Computed values

When monoclinic Ac4O7Pd (No. 12) is calculated with r²SCAN + spin-orbit coupling, the valence spin splitting is 0.00 meV, the valence spin splitting coefficient α is 0.00 eV Å, the conduction spin splitting is 0.00 meV and the conduction spin splitting coefficient α is 0.00 eV Å.
We ran r²SCAN + spin-orbit coupling on monoclinic N6Na3NpZr2 (No. 12) and found that its valence spin splitting is 0.00 meV, its valence spin splitting coefficient α is 0.00 eV Å, its conduction spin splitting is 0.00 meV and its conduction spin splitting coefficient α is 0.00 eV Å.
We ran r²SCAN + spin-orbit coupling on monoclinic Ca2Na4P4Si (No. 9) and found that its valence spin splitting is 0.00 meV and its conduction spin splitting is 0.00 meV.
We ran r²SCAN + spin-orbit coupling on monoclinic Bi2InO6Rh (No. 14) and found that its valence spin splitting is 0.00 meV, its valence spin splitting coefficient α is 0.00 eV Å, its conduction spin splitting is 0.00 meV and its conduction spin splitting coefficient α is 0.00 eV Å.
When Cs2TlF5 (C2/m) is calculated with r²SCAN + spin-orbit coupling, the valence spin splitting is 0.00 meV, the valence spin splitting coefficient α is 0.00 eV Å, the conduction spin splitting is 0.00 meV and the conduction spin splitting coefficient α is 0.00 eV Å.
When orthorhombic Br2I2Li2Mg (No. 65) is calculated with r²SCAN + spin-orbit coupling, the valence spin splitting is 0.00 meV, the valence spin splitting coefficient α is 0.00 eV Å, the conduction spin splitting is 0.00 meV and the conduction spin splitting coefficient α is 0.00 eV Å.
When H-LaBO3 (P21/m) is calculated with r²SCAN + spin-orbit coupling, the valence spin splitting is 0.00 meV, the valence spin splitting coefficient α is 0.00 eV Å, the conduction spin splitting is 0.00 meV and the conduction spin splitting coefficient α is 0.00 eV Å.
When monoclinic C14H12CdN4O5S2 (No. 15) is calculated with r²SCAN + spin-orbit coupling, the valence spin splitting is 0.00 meV, the valence spin splitting coefficient α is 0.00 eV Å, the conduction spin splitting is 0.00 meV and the conduction spin splitting coefficient α is 0.00 eV Å.
We ran r²SCAN + spin-orbit coupling on orthorhombic Cu5S4Sc (No. 71) and found that its valence spin splitting is 0.00 meV, its valence spin splitting coefficient α is 0.00 eV Å, its conduction spin splitting is 0.00 meV and its conduction spin splitting coefficient α is 0.00 eV Å.
We ran r²SCAN + spin-orbit coupling on tetragonal Nb4Pt5Sn5 (No. 82) and found that its valence spin splitting is 14 meV, its valence spin splitting coefficient α is 0.12 eV Å, its conduction spin splitting is 6 meV and its conduction spin splitting coefficient α is 0.11 eV Å.
When triclinic C8H24AlGe2P (No. 2) is calculated with r²SCAN + spin-orbit coupling, the valence spin splitting is 0.00 meV, the valence spin splitting coefficient α is 0.00 eV Å, the conduction spin splitting is 0.00 meV and the conduction spin splitting coefficient α is 0.00 eV Å.
When CsPbAsCl6 (P312) is calculated with r²SCAN + spin-orbit coupling, the valence spin splitting is 0.00 meV and the conduction spin splitting is 0.00 meV.
When monoclinic C10H12BrNO3S (No. 4) is calculated with r²SCAN + spin-orbit coupling, the valence spin splitting is 13 meV, the valence spin splitting coefficient α is 0.05 eV Å and the conduction spin splitting is 0.00 meV.
When SbPS (P1) is calculated with r²SCAN + spin-orbit coupling, the valence spin splitting is 100 meV and the conduction spin splitting is 120 meV.
When cinnabar-type HgSe (P3221) is calculated with r²SCAN + spin-orbit coupling, the valence spin splitting is 32 meV, the conduction spin splitting is 0.00 meV and the conduction spin splitting coefficient α is 0.07 eV Å.
When NaNbO2F2 (P21/c) is calculated with r²SCAN + spin-orbit coupling, the valence spin splitting is 0.00 meV, the valence spin splitting coefficient α is 0.00 eV Å, the conduction spin splitting is 0.00 meV and the conduction spin splitting coefficient α is 0.00 eV Å.
We ran r²SCAN + spin-orbit coupling on RbNaMoO4 (P21/m) and found that its valence spin splitting is 0.00 meV, its valence spin splitting coefficient α is 0.00 eV Å, its conduction spin splitting is 0.00 meV and its conduction spin splitting coefficient α is 0.00 eV Å.
We ran r²SCAN + spin-orbit coupling on β-iron disilicide and found that its valence spin splitting is 0.00 meV, its valence spin splitting coefficient α is 0.00 eV Å, its conduction spin splitting is 0.00 meV and its conduction spin splitting coefficient α is 0.00 eV Å.
We ran r²SCAN + spin-orbit coupling on orthorhombic AsNaO9W2 (No. 19) and found that its valence spin splitting is 0.00 meV, its conduction spin splitting is 0.00 meV and its conduction spin splitting coefficient α is 0.06 eV Å.
We ran r²SCAN + spin-orbit coupling on monoclinic Li4O6PtTi (No. 5) and found that its valence spin splitting is 150 meV and its conduction spin splitting is 61 meV.
We ran r²SCAN + spin-orbit coupling on triclinic GeSe3Tl2 (No. 2) and found that its valence spin splitting is 0.00 meV, its valence spin splitting coefficient α is 0.00 eV Å, its conduction spin splitting is 0.00 meV and its conduction spin splitting coefficient α is 0.00 eV Å.
When AgAtCl2 (C2/m) is calculated with r²SCAN + spin-orbit coupling, the valence spin splitting is 0.00 meV, the valence spin splitting coefficient α is 0.00 eV Å, the conduction spin splitting is 0.00 meV and the conduction spin splitting coefficient α is 0.00 eV Å.
When monoclinic Br4OPaRb (No. 12) is calculated with r²SCAN + spin-orbit coupling, the valence spin splitting is 0.00 meV, the valence spin splitting coefficient α is 0.00 eV Å, the conduction spin splitting is 0.00 meV and the conduction spin splitting coefficient α is 0.00 eV Å.
When orthorhombic cesium octahydrotriborate (No. 63) is calculated with r²SCAN + spin-orbit coupling, the valence spin splitting is 0.00 meV, the valence spin splitting coefficient α is 0.00 eV Å, the conduction spin splitting is 0.00 meV and the conduction spin splitting coefficient α is 0.00 eV Å.